- α-quartz silica, Ir incorporated on the Si sublattice, total spin moment of 1 μB in the +2 charge state and 0 μB in the +1 charge state: r²SCAN (remark: one charge would lose its carrier to a band; such barriers missed their lab check, and real ones can be far lower) classical capture barrier from the configuration-coordinate curves (hole capture at charge +1) 0.44 eV